formula	space group	case	theory	result
FeGa$_{4}$Mn$_{4}$Ni$_{4}$Ru$_{3}$	P$\bar{4}$3m	uniaxial [111] strain of +1.5%	AM05	density of states within about 0.4 eV of the Fermi level 0.744 states/eV per atom; spin polarisation near the Fermi level 47.66 %; largest spin moment on one atom 3.055 μB
Ta3Ru3AgAl	Pmm2, orthorhombic	lattice fixed to that of Mo3Ru3AgAl	DFT (PBEsol)	density of states within about 0.2 eV of the Fermi level 0.697 states/eV per atom; shear modulus (Hill average) 100.5 GPa; Young's modulus (Hill average) 270.0 GPa; Poisson's ratio (Hill average) 0.344; longitudinal speed of sound in a polycrystal 5.510 km/s; transverse speed of sound in a polycrystal 2.689 km/s